Simulation summary

gadolinia (C2/m, #12), on the lattice of In2O3
functional: DFT (PBEsol)
lowest optical phonon at the zone centre (negative if imaginary): 51.02 cm⁻¹

ordered Hf₁.₅Zr₁.₅Rh₂Cu (I4/mmm, #139)
functional: LDA (VWN)
density of states within about 0.4 eV of the Fermi level: 0.826 states/eV per atom

Mg₂NbPd₃ (P4/mmm, #123), +1% biaxial strain in the (100) plane
functional: DFT (PBEsol)
lowest optical phonon at the zone centre (negative if imaginary): 80.42 cm⁻¹

plutonium trichloride (P6₃/m, #176), +1.5% biaxial strain in the (0001) plane
functional: DFT (r2SCAN)
largest spin moment on one atom: 4.804 μB
energy relative to the unstrained cell: 1.681 meV/atom
mean in-plane stress, positive in tension: 0.686 GPa

WRe₃S₆Te₂ (P3m1, #156)
functional: r2SCAN+rVV10
density of states within about 0.4 eV of the Fermi level: 0.493 states/eV per atom
spin polarisation near the Fermi level: 19.69 %
largest spin moment on one atom: 0.475 μB

NaGaSnS₄ (I4̄, #82)
functional: DFT (PBEsol)
remark: without LO-TO splitting
top optical phonon: 362 cm-1

CaYZn₄ (F4̄3m, #216)
functional: DFT (r2SCAN)
phonon-limited resistivity at 300 K: 21.4 μΩ cm

Al₃PAsSb (Cm, #8)
functional: DFT (PBEsol)
energy of formation: -0.34 eV/atom

Cd2Hg3S2Te3 (R3m)
functional: DFT (PBEsol)
remark: without LO-TO splitting
top optical phonon: 278 cm-1

K₂PtSe₂ (Immm, #71)
functional: PET-OMAD-S (machine-learned potential)
volume: 26.4 Å³/atom

SnAuAgIn (P42/mmc)
functional: DFT (r2SCAN)
density: 10.60 g/cm³
mean distance to the nearest neighbour: 3.020 Å
lattice constant a: 4.271 Å
lattice constant c: 9.242 Å
mean distance from the Sn site to its 12 nearest neighbours: 3.104 Å

Mg2PtSn (P4/mmm)
functional: vdW-DF3-opt2
remark: doubtful
mean Fermi velocity: 8.076 10⁵ m/s

Na₃YO₃ (Pm3̄m, #221)
functional: DFT-LDA
energy of formation: -2.37 eV/atom

GeSiCSn (Cc, #9), at 5 GPa
functional: DFT-LDA
calculated band gap: 0.00 eV

LiK₂BiCl₆ (R3, #146)
functional: SevenNet-0+D3(BJ) (machine-learned potential)
remark: doubtful
energy of formation: -1.76 eV/atom

CoGa₂ (P4/mmm, #123), -1% biaxial strain in the (110) plane
functional: DFT (r2SCAN)
electron-phonon coupling constant λ: 0.360
electrons' mean free path at 300 K: 12.65 nm

AlB2-type scandium diboride
functional: PBEsol+SOC
density of states within about 0.4 eV of the Fermi level: 0.295 states/eV per atom

Lu₃NbN₄ (Cmmm, #65), on the lattice of Sc3NbN4
functional: DFT (PBEsol)
density of states within about 0.2 eV of the Fermi level: 0.219 states/eV per atom

RbLaSe₂ (P3̄m1, #164)
functional: DFT (r2SCAN)
remark: doubtful: the result may have an error that comes from the set-up or the analysis
lowest optical phonon at the zone centre (negative if imaginary): 33.60 cm⁻¹

ordered AgBr₀.₂₅Cl₀.₇₅ (Amm2, #38)
functional: DFT (PBEsol)
volume: 27.5 Å³/atom

CuSi₂P₃ (Imm2, #44)
functional: DFT (PBEsol)
bulk modulus: 104 GPa

beta-arsenic tritelluride, +0.8% biaxial strain in the (0001) plane
functional: HISS
calculated band gap: 0.54 eV
experimental value: unstrained As2Te3 (amorphous): optical gap 0.83 eV (300 K, liquid quenched)

ordered Cs₀.₅K₁.₅AuP (Pm, #6)
functional: DFT (r2SCAN)
mean distance from the P site to its 2 nearest neighbours: 2.403 Å

VSeBr (P21/m), at 2 GPa
functional: HSE06+D3
lattice constant a: 5.998 Å
lattice constant b: 3.601 Å
lattice constant c: 6.068 Å
density: 5.316 g/cm³
mean distance to the nearest neighbour: 2.467 Å
shortest distance from Se to its first shell of neighbours: 2.389 Å

W₃TiCN₃ (P4mm, #99), on the lattice of Hf3TiCN3
functional: DFT (r2SCAN)
density of states within about 0.2 eV of the Fermi level: 0.507 states/eV per atom

ordered Ge₀.₅Si₂.₅N₄ (F4̄3m, #216)
functional: rSCAN
calculated smallest direct gap: 4.142 eV

Eu₄MgSe₂Te₃ (R3m, #160)
functional: PBEsol+U
net moment: 2.80 μB/atom

ZrTiWSi6 (P2)
functional: optB88-vdW
remark: doubtful: it includes the strain energy of another functional's geometry
energy of formation: -0.35 eV/atom

zinc metagermanate ilmenite
functional: HISS
calculated band gap: 5.57 eV

ZrSn (Cmcm, #63)
functional: DFT (r2SCAN)
density: 7.537 g/cm³
mean distance to the nearest neighbour: 2.889 Å
lattice constant a: 4.085 Å
lattice constant b: 10.74 Å
lattice constant c: 4.218 Å
mean distance from the Sn site to its 9 nearest neighbours: 3.016 Å

MgHg₃Zn₂S₂Se₄ (P1, #1)
functional: hybrid DFT (HSE06)
mean electron mass: 0.11 m_e

Cu₂ZnSiSe₂Te₂ (Fmm2, #42)
functional: DFT-LDA
bulk modulus: 69 GPa